DFT results

Compound & Symmetry & Theory & Remark & Enthalpy of formation [eV/atom] \\
\hline
trigonal Ba$_{2}$CaH$_{6}$ & P$\bar{3}$m1, #164 & r2SCAN & - & -0.60 \\
monoclinic AsSBr & P2$_{1}$/m, #11 & PBEsol+D3(BJ) & - & -0.49 \\
monoclinic Cd$_{3}$HgTe$_{4}$ & Pm, #6 & SevenNet-l3i5 (machine-learned potential) & - & -0.39 \\
trigonal BaAg$_{2}$Te$_{2}$ & P$\bar{3}$m1, #164 & mBEEF & - & -0.92 \\
orthorhombic PbSn$_{3}$TeSe$_{3}$ & Amm2, #38 & MACE-MPA-0 (machine-learned potential) & - & -0.43 \\
monoclinic Hf$_{2}$ZrSe$_{5}$S & Cm, #8 & PET-MAD-S 1.6 (machine-learned potential) & - & -1.53 \\
rhombohedral Ag$_{2}$CaSrCl$_{6}$ & R3, #146 & PBEsol & - & -1.66 \\
rhombohedral MgZn$_{2}$WO$_{6}$ & R3, #146 & LDA & doubtful: it includes the strain energy of another functional's geometry & -2.30 \\
orthorhombic Ta$_{3}$CN$_{2}$ & Amm2, #38 & r2SCAN & - & -1.04 \\
orthorhombic La$_{2}$NiSi$_{3}$ & Pmm2, #25 & SevenNet-l3i5 (machine-learned potential) & - & -0.78 \\
monoclinic Ta$_{4}$Se$_{3}$S$_{5}$ & Cm, #8 & r2SCAN+D3(BJ) & - & -1.13 \\
tetragonal Zr$_{6}$IrPd & I4/mmm, #139 & MS-B86bl & - & -0.43 \\
triclinic Zn$_{3}$V$_{2}$O$_{8}$ & P$\bar{1}$, #2 & r2SCAN & - & -2.13 \\
SnPb₂SSeTe & Amm2 & r2SCAN+SOC & - & -0.43 \\
ScVB4 & Immm & HSE06 & - & -0.88 \\
monoclinic Li$_{2}$MgTiSe$_{4}$ & P2/m, #10 & WC & doubtful: it includes the strain energy of another functional's geometry & -1.20 \\
tetragonal In$_{2}$PAs & I$\bar{4}$2d, #122 & rSCAN & doubtful: it includes the strain energy of another functional's geometry & -0.38 \\
tetragonal BaYNO & P4/mmm, #123 & PBEsol & - & -1.89 \\
orthorhombic B$_{5}$NAs$_{4}$ & Imm2, #44 & LDA & doubtful: it includes the strain energy of another functional's geometry & -0.11 \\
SnPbTi2O6 & I4mm & MACE-MPA-0+D3(BJ) (machine-learned potential) & - & -2.51 \\
tetragonal AgMg$_{2}$GaS$_{4}$ & I$\bar{4}$2m, #121 & vdW-DF3-opt2 & - & -1.08 \\
tetragonal Ca$_{4}$Mn$_{4}$Sn$_{3}$Ge & I4mm, #107 & PBEsol & not the ground state & -0.24 \\
rhombohedral Bi$_{2}$CrAlO$_{6}$ & R3, #146 & PBEsol & - & -1.88 \\
rhombohedral Al$_{5}$PSb$_{4}$ & R3m, #160 & r2SCAN & - & -0.31 \\
Ac2AlInTe4 & Pm & r2SCAN+SOC & - & -1.23 \\
orthorhombic Zr$_{2}$PtPd & Cmmm, #65 & PET-MAD-S 1.6 (machine-learned potential) & - & -0.83 \\
monoclinic Sb$_{4}$Al$_{4}$P$_{3}$As$_{5}$ & Cm, #8 & r2SCAN+D3(BJ)-ATM & - & -0.14 \\
LaCo2Ag & P4/mmm & LDA & - & 0.26 \\
tetragonal KAlSe$_{2}$ & I4/mcm, #140 & r2SCAN & - & -1.32 \\
monoclinic Ba$_{2}$La$_{2}$O$_{2}$SeS$_{2}$ & C2/m, #12 & LDA & - & -2.70 \\
TiMo2Al & F-43m & MS1 & - & -0.20 \\
cubic RhAsTe & P2$_{1}$3, #198 & MS-B86bl & - & -0.57 \\